Simulation summary

amorphous Sb₅₈Se₄₂ (at.%) by r²SCAN+rVV10 (remark: a learned potential made the glass; this method failed its lab check; its conductivities tend to be low) → Allen–Feldman κ at 600 K 0.176 W m⁻¹ K⁻¹
amorphous (SiO₂)₀.₆₅₉(Al₂O₃)₀.₁₅₆(MgO)₀.₁₈₅ by r2SCAN (remark: a learned potential made the glass) → ε(0) 5.893
amorphous Si₄₉H₂₄N₁₅C₁₂ (2.322 g/cm3) by r²SCAN+rVV10 (remark: a learned potential made the glass; this method failed its lab check; its conductivities tend to be low) → Allen–Feldman κ at 600 K 0.818 W m⁻¹ K⁻¹
amorphous (SnO₂)₀.₈₃(Ga₂O₃)₀.₁₂₃(In₂O₃)₀.₀₄₇ by r²SCAN+rVV10 (remark: a learned potential made the glass; this method failed its lab check; its conductivities tend to be low) → Allen–Feldman κ at 600 K 0.969 W m⁻¹ K⁻¹
amorphous Si₆₂N₃₂H₆ (2.383 g/cm3) by r²SCAN+rVV10 (remark: a learned potential made the glass) → average Born effective charge of H -0.71 e, average Born effective charge of N -3.05 e, average Born effective charge of Si 1.66 e
amorphous (HfO₂)₀.₅₄(Al₂O₃)₀.₂₄₁(Sc₂O₃)₀.₂₁₉ by r²SCAN+rVV10 (remark: a learned potential made the glass) → harmonic specific heat at 500 K 0.508 kJ/(kg K), harmonic specific heat at 600 K 0.528 kJ/(kg K)
amorphous Y₄₀O₆₀ (at.%), chlorine in an interstitial position (Clᵢ) by HSE06 (remark: this method failed its lab check; a learned potential made the glass; the carrier often lies away from the defect) → standard deviation of the thermodynamic transition level ε(0/-1) with respect to the VBM, over sites 0.14 eV
Co₅₀Fe₃₉B₁₁ glass (at.%) by r2SCAN (remark: a learned potential made the glass; this method failed its lab check) → κph at 300 K 1 W m⁻¹ K⁻¹
amorphous Ni41Cu24Al23P12 by r2SCAN (remark: a learned potential made the glass) → harmonic specific heat at 500 K 0.487 kJ/(kg K), harmonic specific heat at 600 K 0.493 kJ/(kg K)
amorphous (SiO₂)₀.₉₄₂(Y₂O₃)₀.₀₅₈ by r²SCAN+rVV10 (remark: a learned potential made the glass; the cells have voids; this method failed its lab check; its conductivities tend to be low) → Allen–Feldman κ at 100 K 0.436 W m⁻¹ K⁻¹, Allen–Feldman κ at 150 K 0.597 W m⁻¹ K⁻¹, Allen–Feldman κ at 200 K 0.709 W m⁻¹ K⁻¹, Allen–Feldman κ at 250 K 0.791 W m⁻¹ K⁻¹, Allen–Feldman κ at 400 K 0.938 W m⁻¹ K⁻¹, Allen–Feldman κ at 500 K 0.993 W m⁻¹ K⁻¹
amorphous Ga₁₄Ge₂₉Te₁₇Se₄₀ (at.%) by r²SCAN+rVV10 (remark: a learned potential made the glass; this method failed its lab check; its conductivities tend to be low) → Allen–Feldman κ at 600 K 0.184 W m⁻¹ K⁻¹
amorphous InGaZnO4, oxygen-site sulfur, mean over sites by r2SCAN (remark: the same calculation in HSE06 failed its lab check; a learned potential made the glass) → (2+/+) CTL above the VBM 1.15 eV, (+/0) CTL above the VBM 0.09 eV, (2+/0) CTL above the VBM 0.62 eV
amorphous (Y₂O₃)₀.₃₂(Al₂O₃)₀.₂₈(HfO₂)₀.₄ by r²SCAN with HSE06's shift (remark: a learned potential made the glass) → calculated E_Tauc 5.737 eV, n (λ = 633 nm) 1.907
amorphous Si64Mg27Ti9 oxide by r2SCAN (remark: a learned potential made the glass) → ε(0) 6.663
Co₇₂Ta₁₁Fe₁₀Zr₇ glass (at.%) by r2SCAN (remark: a learned potential made the glass; some cells are partly ordered) → ρ 9.87 g/cm3
amorphous Ge28Si17Te29Se26 by r²SCAN+rVV10 (remark: a learned potential made the glass; this method failed its lab check; its conductivities tend to be low) → Allen–Feldman κ at 600 K 0.147 W m⁻¹ K⁻¹